Calculated properties

diffusion Monte Carlo on cohesion (with LDA's fixed nodes, against r²SCAN) predicts that Be6SiC4 (R3m, rhombohedral) has a diffusion Monte Carlo correction to the cohesive energy of -0.24 eV atom⁻¹.
r²SCAN+DMFT at 600 K predicts that Sr2Os2O7 (Fd-3m, cubic) (double counting: following, bands: r2scan, kelvin: 600) has a magnetic-ion contribution to the states at the poorer edge of the DMFT gap (0 if there is no gap or a wide band sets it) of 0.00 %.
r²SCAN+rVV10 gives Zn2OSe (P4/nmm) a V/N of 18 Å^3/atom.
HSE06 gives LaZnPO (P4/nmm) a calculated VBM–CBM gap of 1.4 eV. In experiments on LaZnPO (P4/nmm), the band gap is 1.5 eV (approximate).
r²SCAN+rVV10 predicts that Ag2CdGeTe4 (I-42m) has a V/N of 32 Å^3/atom.
r²SCAN+rVV10 predicts that In23C40F37 (P1, triclinic) has a V/N of 14 Å^3/atom.
r²SCAN+rVV10 gives Sn3O5Te (P2_1, monoclinic) a formation energy of -1.6 eV atom⁻¹.
r²SCAN+U+rVV10 predicts that NiNbF8 (P-1, triclinic) (remark: the magnetic order is undecided) has a max. atomic moment of 1.68 μ_B, a saturation magnetization of 0.09 T and a lowest energy among non-FM spin configurations, referenced to FM of 0.0 meV per magnetic atom.
r²SCAN+rVV10 predicts that MnSc2HfSe6 (C2/m, monoclinic) has a V/N of 24 Å^3/atom.
r²SCAN+U+rVV10 gives 3R-copper gallium oxide a shear modulus of 63 GPa and a Young's modulus of 168 GPa.
r²SCAN+rVV10 gives HgGeSe(10-1) surface (P2_1/m, monoclinic) a specific surface energy of 0.4 J/m2.
r²SCAN+rVV10 gives Sc2Sn3N4 (P-3m1, trigonal) a V/N of 17 Å^3/atom.
r2SCAN gives CaY2Ag2O5 (Pmmn, orthorhombic) a net magnetic moment μ of 0.0 μB/atom.
r²SCAN+U gives Ni2CoMoO6 (Cc, monoclinic) a max. atomic moment of 2.46 μ_B, a saturation magnetization of 0.00 T and a lowest energy among non-FM spin configurations, referenced to FM of -24 meV per magnetic atom.
r2SCAN predicts that Pt3AlO2(01-12) surface (P-3m1, trigonal) has a work function Φ of 5.2 eV.
r²SCAN+U gives Sr2CuSbO6 (I4/m) a calculated minimum direct band gap of 0.77 eV.